{"formula": "amorphous InGaZnO₄ quenched at 3 K/ps", "case": "O atom (neighbours Ga at 1.91 Å (which has 4 O), In at 2.20 Å (4 O), In at 2.22 Å (6 O), In at 2.25 Å (5 O); 2.92 Å from the defect) at an O vacancy holding two H (charge 0; as two H on metals; the missing O was bonded to 3 Ga; nearest metals Ga at 1.6 Å, Ga at 2.1 Å, Ga at 2.8 Å, Ga at 2.9 Å and Zn at 3.3 Å)", "xc": "HSE06 ΔSCF on r2SCAN geometries", "remark": "not checked against measurements; a learned potential made the glass; includes a lasting rearrangement of the glass", "ΔEB(O 1s) with respect to the pristine-film O average [eV]": 0.25}